formula  symmetry  method  remark  mixing energy relative to Ag2CdSiS4 and Ag2CdSiSe4 in the Pmn21 structure [meV per atom]
Cd2Ag4Si2Se7S  Pm  LAK  doubtful: it includes the strain energy of another functional's geometry  -0.887
Ag4Cd2Si2SeS7  Pm  WC  doubtful: it includes the strain energy of another functional's geometry  3.263